DFT results

mBEEF run on XeF2 in I4/mmm finished: theoretical Eg (direct) = 3.748 eV
BLYP run on MnVO4 in Cmmm (remark: doubtful) finished: density of states within about 0.2 eV of the Fermi energy = 0.532 states/eV per atom, spin polarization around the Fermi energy = 2.97 %, largest single-site spin moment (m_max) = 2.713 Bohr magnetons
mBEEF run on Ta2Ru4CoNi in P4/mmm, -3% [001] uniaxial strain finished: density of states within about 0.2 eV of the Fermi energy = 0.910 states/eV per atom, applied uniaxial stress (σ > 0 for tension) = -5.356 GPa
r2SCAN+D3(BJ) run on C2As4O4Se3 in C2/c finished: formation enthalpy = -0.17 eV per atom